MnFe2O2F4 (#136)
functional: r2SCAN+U+rVV10
maximum altermagnetic spin splitting: 0.48 eV
average altermagnetic (AM) splitting of opposite-spin bands: 0.182 eV
energy of the lowest non-altermagnetic order relative to the lowest altermagnetic order: 18.2 meV per magnetic atom

Mn2TaAs2F3 (#5)
functional: r2SCAN+rVV10
maximum altermagnetic spin splitting: 0.13 eV
average altermagnetic (AM) splitting of opposite-spin bands: 0.025 eV
energy of the lowest non-altermagnetic order relative to the lowest altermagnetic order: 7.4 meV per magnetic atom

CsCu2F5 (I41md)
functional: r2SCAN+rVV10
maximum altermagnetic spin splitting: 0.24 eV
average altermagnetic (AM) splitting of opposite-spin bands: 0.062 eV
energy of the lowest non-altermagnetic order relative to the lowest altermagnetic order: 13.5 meV per magnetic atom

FeCl2F (#15)
functional: r2SCAN+U
maximum altermagnetic spin splitting: 0.28 eV
average altermagnetic (AM) splitting of opposite-spin bands: 0.048 eV
energy of the lowest non-altermagnetic order relative to the lowest altermagnetic order: 43.5 meV per magnetic atom

CsCrBr2Cl (#9)
functional: r2SCAN+rVV10
maximum altermagnetic spin splitting: 0.28 eV
average altermagnetic (AM) splitting of opposite-spin bands: 0.071 eV
energy of the lowest non-altermagnetic order relative to the lowest altermagnetic order: 13.5 meV per magnetic atom

RbCo2TaS4 (Cm)
functional: r2SCAN+rVV10
maximum altermagnetic spin splitting: 0.24 eV
average altermagnetic (AM) splitting of opposite-spin bands: 0.046 eV
energy of the lowest non-altermagnetic order relative to the lowest altermagnetic order: 0.0 meV per magnetic atom

NiMoO(PO4) (#15)
functional: r2SCAN+U
maximum altermagnetic spin splitting: 0.59 eV
average altermagnetic (AM) splitting of opposite-spin bands: 0.140 eV
energy of the lowest non-altermagnetic order relative to the lowest altermagnetic order: 10.6 meV per magnetic atom

Li2Mn4Se5 (I-4)
functional: r2SCAN+rVV10
maximum altermagnetic spin splitting: 0.18 eV
average altermagnetic (AM) splitting of opposite-spin bands: 0.042 eV
energy of the lowest non-altermagnetic order relative to the lowest altermagnetic order: 0.7 meV per magnetic atom

Co2O(PO4) (#15)
functional: r2SCAN+rVV10
maximum altermagnetic spin splitting: 0.36 eV
average altermagnetic (AM) splitting of opposite-spin bands: 0.068 eV
energy of the lowest non-altermagnetic order relative to the lowest altermagnetic order: 59.9 meV per magnetic atom